{"formula": "AgRhTe2", "sg": "#160", "xc": "r²SCAN", "first-step mass gain due to S uptake [%]": 2.8}
{"formula": "NiPdSi", "sg": "#189", "xc": "r²SCAN", "first-step mass gain due to S uptake [%]": 33.2}
{"formula": "Co2SiB", "sg": "#4", "xc": "r²SCAN", "first-step mass gain due to S uptake [%]": 61.4}
{"formula": "Ni5Pd3", "sg": "#123", "xc": "r²SCAN", "first-step mass gain due to S uptake [%]": 14.0}
{"formula": "PtRh3Te8", "sg": "#164", "xc": "r²SCAN", "first-step mass gain due to S uptake [%]": 3.5}